First-principles data

Calculations on SiP2O7 (P63/m) with DFT-HSE06 yield a calculated smallest valence-to-conduction band separation at the same k-point of 8.19 eV.
Calculations on Sr4Ni3C5 (C2/m) (no spin) with DFT-r2SCAN yield a calculated smallest valence-to-conduction band separation at the same k-point of 0.17 eV.
With DFT-r2SCAN, we obtain for HfZnO3 (R3c, rhombohedral) a calculated smallest valence-to-conduction band separation at the same k-point of 4.24 eV.
With r²SCAN+U, we obtain for NiAsO3 (R-3, rhombohedral) a calculated smallest valence-to-conduction band separation at the same k-point of 1.45 eV.